Simulation summary

Calculations on an O atom (bonded to 1 In, 1 Ga and 1 Zn at 1.83 to 2.11 Å) in amorphous indium gallium zinc oxide with an atomic ratio of In:Ga:Zn = 2:1:2 (defect-free, quenched sample 6) with r²SCAN (remark: such values missed their lab check; a learned potential made the glass) yield a ¹⁷O C_Q of 4.52 MHz and an electric field gradient asymmetry parameter of 0.54.
Calculations on Ta(Zr) in ZrC (Fm-3m, #225) (rich limits set by the pure elements or spontaneous vacancies, ignoring other compounds) with r²SCAN (remark: not checked against measurements) yield a solution energy of Ta under Zr-rich conditions, relative to bulk Ta of -0.75 eV and a solution energy of Ta under C-rich conditions, relative to bulk Ta of -1.89 eV.
Calculations on an ordered monolayer of the amine C10H6F17N (R-NH2 → RNH2*, R = 1H,1H,2H,2H-perfluorodecyl) on clean Al(111) single-crystal surface (2.9 molecules per nm², 1 per cell) with BEEF-vdW on rev-vdW-DF2 geometries (remark: this kind of calculation missed its lab check; such changes were mostly too negative; a thicker slab binds a little more weakly) yield a ΔWF upon coating of -1.20 eV.
Calculations on the recoil ejection of C from the surface of 4H-SiC(0001), with one H on each top Si atom (kick 25° from the outward normal at a random open azimuth to the C atom, which has 4 C-Si bonds to the surface and lies 2.10 Å below the highest atom, 0.98 nm² cell at 0 K) with r²SCAN+rVV10 on r²SCAN geometries (remark: not checked against measurements) yield an unrelaxed removal energy of neutral C (all atoms fixed) of 13.32 eV.
Calculations on one Nb-for-Si substitution 3.2 Å deep in Mo3Si(110) with Si termination with r²SCAN+rVV10 on rescaled rev-vdW-DF2 geometries (remark: the same calculation in rev-vdW-DF2 missed its lab check on pure metals) yield a substitution energy of Nb for Si relative to bulk Nb and bulk Si of 2.09 eV.
With r²SCAN, we obtain for an O atom (bonded to 2 In, 1 Ga and 1 Zn; 2.47 Å from the defect) at an O vacancy with one H 3.0 Å away (charge -1; as H on metal; the missing O was bonded to 1 Ga and 2 Zn; the metals nearest to the vacant site are Ga at 1.6 Å, Zn at 1.7 Å, Zn at 2.0 Å, Zn at 3.0 Å and Zn at 3.2 Å) in amorphous indium gallium zinc oxide with an atomic ratio of In:Ga:Zn = 5:1:3 (remark: not checked against measurements; a learned potential made the glass; it may ionize in a larger cell; metals trap two of the electrons, and in HSE06 such forms are almost never as stable as charge +1; without the cell's charged background, about 0.2 eV higher per unit of positive charge; with the core hole its sign may differ) an O 1s XPS binding energy shift (initial-state approximation) referenced to the mean of all O sites in the defect-free film of 0.06 eV and an initial-state O 1s core-level shift (CLS) from the same atom's binding energy in the pristine structure of -0.03 eV.
With HSE06, we obtain for the O(i)-W(Hf) complex in ZrHfO4 (Pc, #7) (polar orthorhombic phase, Hf and Zr in alternate (001) planes, charge -2, spin 1, about C1 symmetry, nucleus: W with 7 O at 1.98 to 2.28 Å, part of the defect and with the most spin) (remark: transition-metal guests' couplings missed their lab check; much of the isotropic part may be the PAW potential's error; the PAW potential made test molecules' isotropic parts too large; the orbital term is left out, and may be large; the isotropic part lacks core polarization; in a test radical the isotropic part was over 25% off the all-electron value) an A_iso(¹⁸³W) of -151 MHz.
With HSE06, we obtain for Os on Al's site in wurtzite AlN (P63mc) (net spin 1 μB at charge 0 and 2 μB at charge -1) (remark: such energies were too low in their lab check) a vertical optical emission energy, conduction band to defect, charge 0 before capture of 1.05 eV, a vertical optical transition energy for electron ionization at q = -1 of 2.46 eV, an Eem for hole capture at q = -1 (vertical, if radiative) of 3.13 eV and a vertical optical transition energy for hole ionization at q = 0 of 4.54 eV.
Calculations on gaseous C12H36AsClN2Si4 (SMILES C[Si](C)(C)N([As](Cl)N([Si](C)(C)C)[Si](C)(C)C)[Si](C)(C)C) (from the crystal with space group Pbca, 8 formula units per primitive cell) with rev-vdW-DF2 yield a μ of 2.48 D, a d_avg(As–Cl) of 2.297 Å, a d_avg(As–N) of 1.886 Å, a d_avg(Si–N) of 1.780 Å and a d_avg(Si–C) of 1.883 Å.
With ωB97X-D3(BJ), we obtain for the gas-phase protolysis MoH2(EtCp)2 + CH3OH → MoH2(CH3O)(EtCp) + EtCpH (EtCpH: 1-ethylcyclopentadiene) a distance between the newly bonded Mo and O atoms in the first product of 1.83 Å, a Mayer bond order (MBO) of the newly formed Mo–O bond in the first product of 0.94, a q_Mo (Hirshfeld, product 1) of 0.45 e, a new H–C bond length in the second product of 1.11 Å and a second-product Mayer bond order for the newly created H–C bond of 0.92.
Calculations on a C atom (bonded to H and 2 C, and to Ru of the surface; C-C 1.44 Å, C-surface Ru 2.17 Å; one of 2 alike) of intact adsorbed PhSH on bare Ru(0001) (coverage 0.99 per nm²) with RPBE ΔSCF on r²SCAN+rVV10 geometries (remark: not checked against measurements; at best metastable, as a reacted form is lower) yield a core-level C 1s binding-energy shift (relative to C bonded to H and 2 C in gaseous PhSH, C-C 1.39 Å, the higher in binding energy of 2 such, after adding the adsorbate-free surface's work function) of -1.10 eV.
Calculations on a Zn atom (bonded to 4 O; to 5 O without the defect; 2.33 Å from the defect) at an O vacancy (charge +2; the missing O was bonded to 1 Ga and 3 Zn; nearest metals Zn at 2.3 Å, Zn at 2.8 Å, Zn at 3.3 Å, Zn at 3.3 Å and Zn at 3.6 Å) in amorphous Ga-Zn oxide (Ga:Zn = 1:2) with r²SCAN (remark: such values missed their lab check; a learned potential made the glass; includes a lasting rearrangement of the glass) yield a ⁶⁷Zn NMR quadrupolar coupling parameter C_Q of 33.4 MHz and an electric field gradient asymmetry parameter of 0.29.
With HSE06, we obtain for In(Al) in rhombohedral perovskite AlLaO3 a highest stable charge state of 1 e and a lowest stable defect charge state of 0.00 e.
With binary-encounter-Bethe (BEB) theory on G0W0 levels//ωB97X-D3(BJ), we obtain for gaseous SiF2(OH) (name: difluoro(hydroxo)silicon) (remark: this method missed its lab check) a maximum total electron-impact ionization cross section of 6.71 Å².
Calculations on the band of the bend of OH bonded to Si (the 2nd highest in wavenumber of 3 such; 2 modes per cell) at the reacting site before the step O-H* + O-MoOCl3* → (O)2MoOCl2* + HCl (earlier: MoOCl4 binds at O-H and loses Cl as HCl) on amorphous SiO2 with 4.1 OH/nm² (1.5 nm² cell) with GGA-PBEsol (remark: not checked against measurements; one small patch, and a learned potential made the glass; rough, from few k-points) yield an infrared band strength per cell, summed over the two in-plane axes of 600 km/mol.
With optB86b-vdW on r²SCAN geometries, we obtain for La on Ru's site in RuAl (Pm-3m) (rich limits set by the pure elements or spontaneous vacancies, ignoring other compounds) (remark: not checked against measurements) a solution energy of La under Ru-rich conditions, relative to bulk La of 2.76 eV and a solution energy of La under Al-rich conditions, relative to bulk La of 1.50 eV.
With r²SCAN, we obtain for a Zn atom (bonded to 6 O; 3.59 Å from the defect) at interstitial H (charge -1; as a hydroxyl; nearest metals Ga at 2.4 Å, Ga at 2.6 Å, Ga at 2.8 Å, Ga at 2.9 Å and Ga at 3.1 Å) in Ga-Zn-O in the amorphous phase (Ga:Zn at. ratio 2:1) (remark: not checked against measurements; a learned potential made the glass; metals trap two of the electrons; without the cell's charged background, about 0.2 eV higher per unit of positive charge; with the core hole its sign may differ) a Zn 1s XPS binding energy shift (initial-state approximation) referenced to the mean of all Zn sites in the defect-free film of -0.21 eV and an initial-state Zn 1s core-level shift (CLS) from the same atom's binding energy in the pristine structure of 0.14 eV.
Calculations on a suspended (10-10)-oriented film, 1.8 nm in thickness, of Al3Ni2 (P-3m1, #164) (16 atomic layers, both faces Al-terminated, 300 K, current along [0001]) with RPBE on rescaled r²SCAN geometries (remark: not checked against measurements) yield a conductance per unit width in the ballistic limit of 8.21 G₀/nm, a Sharvin conductance per unit area of 0.347 ×10¹⁵ S/m², a ratio of ballistic conductance per cross-sectional area to that of the bulk of 0.773 and a conductivity normalised by its bulk value at the same constant τ of 0.639.
Calculations on Ni(Y) in C-type Y2O3 (charge -2, spin 1/2, on the Y site with 6 O at a mean 2.28 Å, about C1 symmetry, nucleus: Ni with 3 O at 2.01 to 2.06 Å, part of the defect and with the most spin) with HSE06 yield a net spin within the atom's Voronoi cell of 1.020 electrons, a Ns↑ − Ns↓ in the atom's PAW sphere of -0.002 electrons, a p contribution to the site's PAW-sphere spin magnetisation of 0.004 electrons and a Nd↑ − Nd↓ in the atom's PAW sphere of 1.047 electrons.
Calculations on an In atom (with a share of the trapped electrons; neighbours O at 2.09, 2.14, 2.21 and 2.22 Å; nearest metal In at 3.16 Å; 4.34 Å from the defect) at interstitial H (charge -1; as a hydroxyl; nearest metals In at 2.5 Å, In at 2.7 Å, In at 2.8 Å, In at 2.9 Å and In at 2.9 Å) in In2O3 in the amorphous state with r²SCAN (remark: such values missed their lab check, which had only other elements; a learned potential made the glass; it may ionize in a larger cell; metals trap two of the electrons, and in HSE06 such forms are almost never as stable as charge +1; includes a lasting rearrangement of the glass) yield a ¹¹⁵In quadrupolar coupling constant C_Q of 224 MHz and an electric field gradient asymmetry parameter of 0.29.
With GGA-PBEsol, we obtain for a 2-atom Bi cluster on CH3-terminated Si(111), with one CH3 per top-layer Si atom (unreacted with the surface) (remark: the same calculation in r2SCAN+rVV10 missed its lab check) an E(heaped or upright) − E(flat-lying) of 0.01 eV.
Calculations on the reaction 1/2 Br2(g) → Br(surface) on initially bare Rh(111), after adsorbing 16.1 Br per nm² (0.75 nm² cell) with r²SCAN+rVV10 (remark: this method missed its lab check; a rebuilt layer, which a real surface needn't reach; r2SCAN+rVV10's magnetism here may be an artefact) yield an integral reaction energy at this coverage, averaged from zero coverage of -1.25 eV and an average reaction energy from 12.1 per nm² to this coverage of -0.74 eV.
Calculations on Ar migration by the interstitial mechanism in MoN (Pnma) (at rest Ar takes a site of N and pushes that atom out) with r²SCAN (remark: not checked against measurements; the small cell strains the interstitial, raising its energy; the barrier along one axis is at rougher settings; one hop wasn't confirmed by a DFT saddle, so a barrier may be higher) yield a classical migration barrier in the [010] direction (no zero-point correction) of 2.21 eV and a migration energy Em along [010] including zero-point energy of 2.21 eV.
With HSE06, we obtain for an O vacancy with added H near the interface of amorphous ZrO2 on amorphous SiO2 (0.3 Å into the amorphous ZrO2 from interface 1) (remark: one site in one model; a metastable level; includes a wider rearrangement of the stack; its depth differs with its charge; this method missed its lab check) a (0/-1) charge transition level above the a-ZrO2 VBM of 3.43 eV.
Calculations on As on Si's site with added H near the interface of SiO2 on Si0.75Ge0.25(001) strained to Si (3.5 Å into the Si0.75Ge0.25 from interface 1) with HSE06 (remark: one site in one model; this method missed its lab check) yield an isotropic hyperfine coupling constant A_iso of the 75As nucleus with the most spin density, charge state +1 of 414.3 MHz.
With HSE06 on r²SCAN geometries, we obtain for a Ga atom (bonded to 5 O; 3.27 Å from the defect) at an O vacancy holding one H (charge -1; as H on metal; the missing O was bonded to 2 In, 1 Ga and 1 Zn; nearest metals Zn at 1.9 Å, In at 2.3 Å, In at 2.3 Å, Ga at 2.5 Å and In at 3.4 Å) in amorphous indium gallium zinc oxide with an atomic ratio of In:Ga:Zn = 1:2:1 (remark: such values missed their lab check; a learned potential made the glass; it may ionize in a larger cell; metals trap two of the electrons, and in HSE06 such forms are almost never as stable as charge +1) a ⁷¹Ga quadrupolar coupling constant C_Q of 15.6 MHz.
With HSE06+D3(BJ)//r²SCAN+rVV10, we obtain for an isolated Sn atom adsorbed on the bare (10-10) facet of wurtzite ZnO (remark: the same calculation in r2SCAN+rVV10 missed its lab check on metal adatoms; the adatom is metastable, as it's lower once it enters or rearranges the surface) an energy change on adsorbing an isolated atom on the surface (negative if bound) of -2.512 eV.
Calculations on the fourth transition state in the aqueous cleavage of the Si-O bond of SiF3-OAl(OH)3⁻ (a cluster model of a silicate of Al) by H3PO4 (3 further explicit waters, etchant at 1 mol/L, associative path; at this point: H transfer) with ωB97M-V/SMD//B3LYP-D4 yield a bond order (Wiberg) of the Si–O linkage to the departing fragment of 0.40, an IAO net charge q(Si) of the central atom of 1.96 e and an intrinsic atomic orbital (IAO) charge of the departing oxygen of -0.86 e.
Calculations on Cl trapped at a vacancy of N in VN (P-6m2) (Cl next to 6 V and 8 N) with r²SCAN yield a lowest of the three local vibrational mode energies of Cl (host atoms fixed) of 58 meV, a second-lowest of the three local vibrational mode energies of Cl (host atoms fixed) of 58 meV and an energy of the highest of the three local vibrational modes of Cl in a frozen host lattice of 58 meV.
With HSE06 on HSE06+D3(BJ) geometries, we obtain for an O atom (bonded to 3 Hf at 1.99 to 2.08 Å; 4.4 Å from the defect's centre; 4.1 Å into the amorphous HfO2 from the other interface) at an O vacancy (charge 0; 6.2 Å into the amorphous HfO2 from the interface) in a stack of amorphous HfO2 on monolayer WS2 (remark: one small model of the interface) an O IAO charge (ground state) of -0.74 e.
Calculations on the etch step (*N)2(*NH)Si(OH) + H2O(g) + NH3(g) → (*N)(*NH)Si(OH)2 + *NH + NH3(g) (H2O breaking the Si-N back bond (to *N), with NH3 as the proton's relay) on (0001)-oriented β-Si3N4 covered by NH2 and NH species at respective areal densities of 6.0 and 6.0 per nm² (1.50 nm² cell) with HSE06-D3(BJ)//r²SCAN+rVV10 (remark: r2SCAN+rVV10 missed its lab check on barriers) yield a forward barrier from the adsorbed state of 2.39 eV, an energy of the transition state with respect to the infinitely separated reactants of 1.47 eV, a transition-state energy relative to the adsorbed products of 0.78 eV and a largest forward energy span between any two states of the reaction profile, including desorption of 2.39 eV.
With r²SCAN, we obtain for vacancy-mediated aluminum diffusion in ZrSi2 (Cmcm, #63) (on Si's site, paired with a vacancy of Si, axes c < a < b) (remark: not checked against measurements; activation energies built on it missed their lab check) a migration barrier Em (∥ [001]) of 1.34 eV, an upper estimate of the hopping barrier for two-dimensional migration within the (010) plane of 1.36 eV, an upper bound on the 3D migration barrier of 2.08 eV and a highest transition-state energy among the impurity hops, referenced to the ground-state impurity–vacancy complex of 1.02 eV.